First-principles data

ωB97M-V//ωB97X-D3(BJ) gives the ligand-exchange pathway from ReF₆ + Zn(C₂H₅)₂ to Re(C₂H₅)F₅ + Zn(C₂H₅)F in the gas phase a κ_Eckart (highest TS, 100 °C) of 1, a κ_Eckart (highest TS, 200 °C) of 1, a κ_Eckart (highest TS, 300 °C) of 1 and a κ_Eckart (highest TS, 400 °C) of 1.
r2SCAN molecular dynamics predicts that one impact of a neutral 25 eV Ar atom on bare amorphous InGaZnO4 (incident along the normal, on a line that passes 1.57 Å from Ga 1.9 Å below the top and 1.76 Å from O 2.2 Å below the top, slab at 0 K, at the moment of the greatest force on the projectile) (remark: one trajectory, not a mean; a learned potential made the glass) has a force on the incident particle of 17.2 eV/Å, a distance from the impinging particle to its closest gallium neighbor of 1.82 Å, a signed depth of the projectile from the uppermost host atom (positive downward) of 1.38 Å and a kinetic energy of the projectile of 18.94 eV.
r2SCAN gives the O_i–P_Ru defect pair in Ru (ruthenium metal) (P6₃/mmc, No. 194) (96-site supercell, 1.67 Å apart, sharing no host neighbours, O beside 3 Ru) (remark: not checked against measurements) an E_bind (> 0 attractive, < 0 repulsive) of 1.391 eV.
PBEsol on r2SCAN geometries predicts that Ag diffusion by exchange with a vacancy in Ru1 Ti1 (Pm3̄m, No. 221) (on Ru's site, paired with a vacancy of Ru, rich limits set by the pure elements or spontaneous vacancies, ignoring other compounds) (remark: the same calculation in r2SCAN missed its lab check; an upper bound; diffusion in real samples may be far faster) has a diffusion activation energy at the equilibrium vacancy concentration under Ru-rich conditions of 6.53 eV and a diffusion activation energy at the equilibrium vacancy concentration under Ti-rich conditions of 5.02 eV.
PBEsol predicts that diffusion of the pair of substitutional S and a vacancy on Si sites along the coincidence interface of tetragonal MoSi2(110) with Ti(0001) (matched at 4:9 surface cells, rotated by 0.1°, Ti strained by 2.8% and 2.5%) (remark: the same calculation in r2SCAN missed its lab check; an idealized interface) has a migration activation energy Ea,m parallel to [1̄11] of 3.28 eV, an Em in the plane, perpendicular to [1̄11] of 3.28 eV, a minimum migration barrier over directions, relative to the bulk value of 2.16 eV and a migration barrier in the easiest direction minus the bulk's, plus the segregation energy of -0.01 eV.
rev-vdW-DF2//r2SCAN+rVV10 gives the etch step (*Ge)GeF3 + HCl(g) → *GeH + GeClF3(g) (HCl breaking the last Ge-Ge back bond; once the site has reacted with 2 F2) on Ge(111) capped by a monolayer of F, one on each topmost Ge (1.25 nm² cell) (remark: not checked against measurements; a better way to the gas may need less; an adsorbed atom starts beneath the surface; other bonds change too) an energy of the desorbed gaseous product relative to its adsorbed state of 0.48 eV.
RPBE-D3(0) on r2SCAN+rVV10 geometries gives one H atom on free-standing monolayer h-BN with a 21.8° tilt boundary of pentagons and heptagons, with B-B bonds (the relaxed defect's two sides differ, and one is called the upper, where it lands from below) a net spin magnetisation of 1 Bohr magnetons.
r2SCAN+rVV10 gives the reaction Hf(OiPr)* + F* + iPrOH(g) → Hf(OiPr)2* + HF(g) at a top Hf atom (originally bonded to 6 F) on HfF4(100) (1.52 nm² cell) (remark: not checked against measurements; a state may be metastable) an energy change on ligand uptake of 0.10 eV.
PBEsol on HSE06 geometries predicts that the Al_Hf–Ta_Hf pair in o-hafnium dioxide (Pca2₁, No. 29) (charge +1, spin 1/2, about C1 symmetry, nucleus: Hf with 7 O at 2.04 to 2.26 Å, 3.68 Å from the atom with the most spin) (remark: the electron may be partly the host's own; the isotropic part lacks core polarization) has an isotropic hyperfine coupling constant of ¹⁷⁷Hf of -7.65 MHz and a ¹⁷⁷Hf dipolar HFC A_dip (A∥ = A_iso + 2A_dip) of 0.16 MHz.
rev-vdW-DF2 predicts that the reaction Co(tmeda)Cl2* + Si(CH3)3* → Co(tmeda)Cl* + SiCl(CH3)3* on Co(0001) (tmeda: tetramethylethylenediamine) (remark: this method missed its lab check; a bond is so stretched that an adsorbate may be little more than its pieces; the barrier may be far too high, as the path may not begin at the reactant's lowest pose; the path may not begin at the reactant's pose; only an estimate, as no saddle converged) has a ΔE‡ from the separately adsorbed reactants of 1.88 eV.
harmonic transition-state theory on rev-vdW-DF2 predicts that the reaction Ir(MeCp)(cod)* → Ir(cyclo[C(CH2)CHCHCHCH])(cod)* + H* on Ir(111) precovered with 3.7 NH per nm² (1.61 nm² cell, cod: 1,5-cyclooctadiene) (remark: this method missed its lab check on clean surfaces' barriers; the layer has a lower arrangement that the search missed; the search may have missed a lower arrangement of the layer; any barrier to entering the layer is left out; may be too fast, as any rise to the separated fragments isn't counted) has a log10(sr) at 300 °C, with sr the reactive sticking coefficient without blocking by the layer of -6.1.
LC-ωPBE-D3(BJ)/SMD//B3LYP-D4 gives the reaction of HF with Si(GeH₃)(SiH₃)(OH)–GeH₃ (model compound for SiGe) that cleaves the Si–Ge linkage in aqueous solution (3 further explicit waters, etchant at 1 mol/L, associative path) (remark: this method missed its lab check; the change with temperature is unreliable; ωB97M-V's barriers for Ge and SiGe are far above those from measured etch rates) a decadic logarithm of the Eyring–Polanyi rate per bond in s⁻¹ at 80 °C with etchant at 1 mol dm⁻³ of -2.3.
HSE06 on r2SCAN geometries gives a Zn atom (bonded to 4 O; 3.26 Å from the defect) at an O vacancy holding one H (charge -1; as H on metal; the missing O was bonded to 2 Ga and 1 Zn; nearest metals Zn at 1.7 Å, Ga at 1.7 Å, Ga at 2.1 Å, Zn at 3.4 Å and Ga at 3.5 Å) in amorphous gallium zinc oxide with an atomic Ga:Zn ratio of 1:1 (remark: such values missed their lab check; a learned potential made the glass; metals trap two of the electrons) a C_Q(⁶⁷Zn) of 13.6 MHz.
r2SCAN gives an In atom (bonded to 5 O; 3.78 Å from the defect) at an O vacancy (charge 0; the missing O was bonded to 2 In and 1 Ga; nearest metals In at 1.7 Å, In at 1.9 Å, Ga at 2.0 Å, In at 3.6 Å and In at 3.8 Å) in amorphous In-Ga oxide (In:Ga = 2:1) (remark: not checked against measurements; a learned potential made the glass; with the core hole its sign may differ) an In 1s binding energy shift in the initial-state approximation, relative to the In mean in the pristine film of 0.23 eV and an initial-state chemical shift of the In 1s XPS binding energy from the same atom's defect-free value of 0.37 eV.
r2SCAN on HSE06 geometries gives the Al_Si–Hᵢ pair in zircon-type ZrSiO₄ (charge -1, spin 1/2, about C1 symmetry, nucleus: Si with 4 O at 1.62 to 1.63 Å, 2.98 Å from the atom with the most spin) (remark: this charge is never the stable one; the isotropic part lacks core polarization) a ²⁹Si isotropic hyperfine coupling constant of -1.25 MHz and a ²⁹Si anisotropic hyperfine parameter b (with A∥ = a + 2b) of -0.37 MHz.
PBEsol (partly with r2SCAN force constants) + T-matrix and Boltzmann transport gives the point defect La_Al in zincblende aluminium phosphide (neutral, 1e20 defects/cm³) (remark: the same calculation in r2SCAN missed its lab check; from a small supercell, whose images affect the defect strongly) a lattice thermal conductivity at 300 K with a boundary scattering length of 20 nm of 9.34 W/(m·K), a lattice thermal conductivity at 300 K with a boundary scattering length of 100 nm of 17.5 W/(m·K) and a lattice thermal conductivity at 300 K with a boundary scattering length of 1000 nm of 25.0 W/(m·K).
rev-vdW-DF2 on r2SCAN+rVV10 geometries gives the reaction P=O + H2 → P(H)-OH of one molecule with one P=O bond in borophosphosilicate glass with three B and two P to 14 Si (modelled as Si28B6P4O75) (at one 1.46 Å bond picked for a low transition state, with the attacked P bonded to O at 1.46, O at 1.56, O at 1.57 and O at 1.58 Å, and the double bond's O to 1 P) (remark: the same calculation in r2SCAN+rVV10 missed its lab check on reaction energies; the glass is a bond-switching model) an energy of reaction from the separated gas molecule and glass, negative when energetically favored of 0.42 eV.
HSE06//r2SCAN+rVV10 predicts that the removal of one surface atom as InCl3(g) on initially bare In0.5Ga0.5As(110), after adsorbing 5.5 Cl per nm² (1.46 nm² cell) (remark: not checked against measurements; a rebuilt layer, which a real surface needn't reach; an upper bound; the alloy is an ordered stand-in) has a minimum removal energy over the sites sampled, any ligands coming from the surface of 2.63 eV.
PBEsol predicts that polar Pca2₁ HfO₂ with cation-site fractions of 6.25% La and 6.25% Ta ((001) film at -2% biaxial strain, one quasi-random Hf28La2Ta2O64 cell, uniform polarization reversal with oxygen crossing the cation planes, through Pbcm) (remark: the same calculation in r2SCAN+rVV10 missed its lab check; real films switch at far lower fields) has an Ec (intrinsic, max. path slope, forward) of 18.2 MV/cm and an intrinsic coercive field from the maximum slope of the switching path, backward of 16.6 MV/cm.
HSE06-D3(BJ)//r2SCAN+rVV10 predicts that the ligand transfer O* + CCl4 → O-CCl3* + Cl*, which hands Cl to a top Ti atom (originally bonded to 5 O) on bare anatase TiO2(101) (1.55 nm² cell) (remark: not checked against measurements) has a ΔE_ads before reaction (negative if bound) of -0.67 eV and a product energy with respect to the separated reactants of -1.71 eV.
DD-RSH-CAM gives the point defect Rh_Zn in Mg1 Se2 Zn1 (P4̄m2, No. 115) (an ordered alloy) a PL FWHM (300 K, hole capture, initial charge -1) of 0.38 eV.
r2SCAN+rVV10 predicts that a gain peak (mostly the C-H stretch of CH3 bonded to N) in the infrared difference spectrum (after less before, reacting groups only, field normal to the surface, 20 cm-1 line width) of the step Zr-O-H* + Hf(NMe2)4 → Zr-O-Hf(NMe2)3* + HNMe2 (earlier: ZrCl4 binds at O-H and loses Cl as HCl, then H2O replaces the grafted group's Cl with OH, releasing HCl (three times)) on SiO₂(101) (α-cristobalite, 4.9 single silanols/nm²) (1.6 nm² cell) (remark: such values missed their lab check in r2SCAN+rVV10; the product may have lower forms) has a harmonic vibrational wavenumber ν̃ of 3011 cm⁻¹.
r2SCAN predicts that Al on Ga's site next to Sn on Ga's site in β-Ga2O3 (C2/m) (charge +1, on the Ga site with 6 O at 1.94 to 2.07 Å) (remark: such values missed their lab check) has an O 1s XPS binding energy shift from the pristine host (initial-state approximation, one atom 1.2 Å away from the defect center) of 0.65 eV, an O 1s XPS binding energy shift from the pristine host (initial-state approximation, one atom 1.4 Å away from the defect center) of 0.67 eV, an initial-state O 1s BE shift vs. the perfect crystal (avg. of 2 atoms, 2.4 Å from defect center) of 0.23 eV, an O 1s XPS binding energy shift from the pristine host (initial-state approximation, one atom 2.5 Å away from the defect center) of 0.72 eV, an O 1s XPS binding energy shift from the pristine host (initial-state approximation, one atom 2.6 Å away from the defect center) of 0.70 eV and an oxygen 1s initial-state core-level shift (CLS) in binding energy with respect to the pristine crystal, for the one atom with the lower value among 2 inequivalent types 3.2 Å from the center of the defect of 0.14 eV.
optB88-vdW//rev-vdW-DF2 predicts that the SiHI₂ adsorbate on the Si termination of NbSi₂(101̄2) with an existing CH₃O adlayer (7.8 CH₃O nm⁻²) (1.53 nm² cell) (remark: the same calculation in rev-vdW-DF2 missed its lab check on clean surfaces; the surface itself rearranges; includes a transfer of charge that depends on the cell, and is probably overstated) has a formation energy w.r.t. HI(g) + SiH₄(g) + H₂(g) of -1.43 eV.
harmonic transition-state theory on r2SCAN+rVV10//rev-vdW-DF2 predicts that the reaction HCOOH* → HCO* + OH* on Rh(211) precovered with 1.7 (MeCp) per nm² (1.78 nm² cell) (remark: the same calculation in rev-vdW-DF2 missed its lab check on clean surfaces' barriers; the layer has a lower arrangement that the search missed; any barrier to entering the layer is left out; the slab's lower magnetic state isn't used) has a log10(sr) at 300 °C, with sr the reactive sticking coefficient without blocking by the layer of 0.0.
HSE06 on r2SCAN+rVV10 geometries predicts that yttrium and tungsten co-doped ZrO₂, antipolar orthorhombic phase (Pbca), at 12.5% and 6.25% of cation sites, respectively (stress-free, one quasi-random Zr26Y4W2O64 cell) (remark: not checked against measurements) has a calculated bandgap energy (counting any defect levels) of 3.86 eV.
HSE06 gives the B_Al–V_N pair in AlN (aluminium nitride) (net spin 1 μB at charge -2 and 0 μB at charge -3, in a metastable form at charge -2) (remark: it has rearranged away from the named sites; one charge is never the lowest (negative U); the same atoms are lower as another defect) an ε(-3/-2) − Ev of 4.96 eV and an Ec − ε(-3/-2) of 0.63 eV.
r2SCAN ΔSCF gives a Zn atom (with a share of the trapped electrons; neighbours O at 1.96 and 2.08 Å; nearest metal Zn at 2.31 Å; 3.88 Å from the defect) at interstitial H (charge -1; as a hydroxyl; nearest metals Ga at 2.5 Å, Zn at 2.5 Å, Zn at 2.5 Å, Zn at 2.6 Å and Ga at 2.7 Å) in amorphous gallium zinc oxide with an atomic Ga:Zn ratio of 2:1 (remark: not checked against measurements; a learned potential made the glass; metals trap two of the electrons; includes a lasting rearrangement of the glass; without the cell's charged background, about 0.2 eV higher per unit of positive charge) a Zn 2p XPS binding energy shift vs. the mean over Zn atoms in the defect-free film of -0.22 eV.
r2SCAN+rVV10 + harmonic transition-state theory on rescaled r2SCAN geometries and vibrations gives migration of the O interstitial in Nb₂N (niobium subnitride) (P3̄1m, No. 162) (in the fastest direction, within the (001) plane) (remark: not checked against measurements) a log10 of the diffusion coefficient in m²/s at 100 °C of -30.0, a log10 of the diffusion coefficient in m²/s at 400 °C of -19.3, a log10 of the diffusion coefficient in m²/s at 800 °C of -14.4, a diffusion activation energy Q (from the slope of the Arrhenius plot at 400 °C) of 1.77 eV and a log₁₀[D₀/(m² s⁻¹)] at 400 °C of -6.0.
r2SCAN gives an O atom (bonded to 4 In at 2.16 to 2.29 Å) in amorphous indium zinc oxide with an atomic In:Zn ratio of 5:1 (defect-free, quenched sample 6) (remark: such values missed their lab check; a learned potential made the glass; the sign means little, as η is near 1) a nuclear quadrupole coupling constant C_Q of ¹⁷O of 3.17 MHz and a quadrupolar asymmetry parameter ηQ of 0.95.
HSE06 (relaxed in HSE06) gives one H captured at an O vacancy in the amorphous phase of In₂O₃ (cells of 150 atoms) (remark: a learned potential made the glass; not checked against measurements; the RPA puts such levels lower in energy; leaves out sites that trap nothing; some of its traps are shallow in r2SCAN, and may ionise in a larger cell) a σ of ε(+1/-1) over sites of 0.50 eV and a SD of the (+1/-1) CTL over sites, with any downhill hop taken in both charge states of 0.40 eV.
r2SCAN gives a Ga atom (bonded to 4 O; 3.78 Å from the defect) at an O vacancy holding one H (charge -1; as H on metal; the missing O was bonded to 1 In and 2 Ga; nearest metals In at 1.8 Å, Ga at 2.0 Å, Ga at 2.2 Å, Ga at 3.3 Å and Ga at 3.5 Å) in amorphous In-Ga oxide (In:Ga = 1:5) (remark: not checked against measurements; a learned potential made the glass; metals trap two of the electrons, and in HSE06 such forms are almost never as stable as charge +1; without the cell's charged background, about 0.2 eV higher per unit of positive charge; with the core hole its sign may differ) a Ga 1s binding energy shift in the initial-state approximation, relative to the Ga mean in the pristine film of 0.25 eV and an initial-state chemical shift of the Ga 1s XPS binding energy from the same atom's defect-free value of 0.18 eV.